DFT results

At the r²SCAN, of the electrons alone, at long wavelengths level, rocksalt lithium fluoride shows a refractive index n of 1.412 and a Δn of 0.000. Experiment gives it a refractive index of 1.3832 (at 1500 nm, 296.75 K).
According to r²SCAN, of the electrons alone, at long wavelengths, Na5LuW4O16 [C2/m] has a refractive index n of 1.690 and a Δn of 0.096.
At the r²SCAN, of the electrons alone, at long wavelengths level, norbergite (Mg$_3$SiO$_4$F$_2$) shows a refractive index n of 1.567 and a Δn of 0.024. Experiment gives it a refractive index of 1.573 (norbergite, at 589 nm).
At the r²SCAN, of the electrons alone, at long wavelengths level, V$_2$MoO$_8$ [#31] shows a refractive index n of 2.302 and a Δn of 0.592.
According to PBEsol, of the electrons alone, scandium aluminate (ScAlO$_3$) [#161] has a refractive index n of 2.057 and a Δn of 0.063.
At the r²SCAN, of the electrons alone, at long wavelengths level, Ag$_2$AlBS$_4$ [#82] shows a refractive index n of 2.462 and a Δn of 0.098.
At the r²SCAN, of the electrons alone, at long wavelengths level, CaPa$_2$N$_4$ [#62] shows a refractive index n of 2.888 and a Δn of 0.172.
According to r²SCAN, of the electrons alone, at long wavelengths, sodium thioarsenate (Na$_3$AsS$_4$) [#217] has a refractive index n of 2.054 and a Δn of 0.000.
According to r²SCAN, of the electrons alone, at long wavelengths, TbBiNb2O8 [P2] has a refractive index n of 2.333 and a Δn of 0.199.
At the r²SCAN, of the electrons alone, at long wavelengths level, Ge(SeO3)2 [P21/c] shows a refractive index n of 1.825 and a Δn of 0.124.
According to r²SCAN, of the electrons alone, at long wavelengths, ThGe$_2$N$_4$ [#82] has a refractive index n of 2.446 and a Δn of 0.095.
According to r²SCAN, of the electrons alone, at long wavelengths, Cs$_2$ZrSeCl$_4$ [#63] has a refractive index n of 1.813 and a Δn of 0.441.